Simulation summary

ScAs in Fm-3m, on the lattice of ScSb by DFT (LDA) -> compression modulus 37 GPa
La2RuGaO6 in I4/m by DFT-r2SCAN -> cell volume per atom 12.1 A^3/atom